Calculations on Lu3Y(BO3)4 (R3m) with DFT (r2SCAN) yield a total magnetic moment per atom of 0.00 μB/atom.

Calculations on thallium monofluoride (TlF) (#225) with DFT (r2SCAN) yield a total magnetic moment per atom of 0.00 μB/atom.

With DFT (r2SCAN), we obtain for CsSrCl3 (Imma) a total magnetic moment per atom of 0.00 μB/atom.

With DFT (r2SCAN), we obtain for Rb3Ag2Cu2O8 (#2) a total magnetic moment per atom of 0.07 μB/atom.